{"compound": "MnNi2", "space_group": "Immm", "method": "r²SCAN", "largest atomic moment [μB]": 3.50, "magnetisation [T]": 0.00, "size of the spin polarisation at Fermi level [%]": 0.00}
{"compound": "SrV3O6", "space_group": "Immm", "method": "r²SCAN", "remark": "the magnetic order is undecided", "largest atomic moment [μB]": 1.06, "magnetisation [T]": 0.21, "lead of parallel spins over the best other order [meV per magnetic atom]": -24}